Computed values

compound & space group & system & theory & result \\
\hline
sodium hexafluorochromate(III) (Na$_3$CrF$_6$) & P-31c & - & r2SCAN meta-GGA & max. atomic spin moment m$_s$ 2.395 μB \\
MgZr$_3$As & Pm-3m & - & AM05 & average volume per atom 25 Å^3/atom \\
BeCd$_6$Te$_7$ & R3 & on the lattice of BeHg6Te7 & HSE06 hybrid DFT & computed VBM–CBM gap 1.8 eV \\
AuGaSTe & Cc & - & EV93 & directionally averaged hole effective mass (harmonic mean) 0.672 mₑ \\